CdIn intermetallic (Pmmn, orthorhombic), biaxial ε$_∥$ = -4.5%, (001) plane
functional: DFT (PBE)
remark: doubtful
mean Fermi velocity: 11.63 10⁵ m/s

cadmium sulfide (CdS) (P6$_3$/mmc, hexagonal), [11$\bar{2}$0] axis strained by +2%, remaining dimensions unchanged
functional: r2SCAN meta-GGA
theoretical smallest direct gap: 1.056 eV
measured: unstrained CdS (P63mc): band gap = 2.42 eV (bulk)

Ge3 Si2 Sn1 (I$\bar{4}$m2, tetragonal), ε$_{biax}$ = +1.5% in the (001) plane, all other strains zero
functional: DFT-LDA
remark: doubtful: the gap is so narrow that the bands may be crossed or inverted
theoretical band gap: 0.11 eV

RbBi$_2$ intermetallic (Fd$\bar{3}$m, cubic)
functional: DFT (PBE)
remark: doubtful: the k-mesh, or the interpolation on it, may be too coarse
density of states within about 0.2 eV of the Fermi level: 0.671 states/eV per atom